Computed values

When the reaction B(C2H5)3(g) → B(C2H5)2* + C2H5* (dissociative adsorption; B(C2H5)2 goes to the N atom and C2H5 to the Ga atom) at two bonded surface atoms (bare Ga and bare N) on clean (11-20) GaN (cell area 1.14 nm²) is calculated with r2SCAN+rVV10, the saddle-point distance R(B···N) of the bond formed in the reaction is 1.56 Å, the saddle-point distance R(C···Ga) of the bond formed in the reaction is 2.14 Å, the saddle-point distance R(B···C) of the bond broken in the reaction is 2.07 Å and the lower limit on ν_i of the TS imaginary mode is 323 1/cm.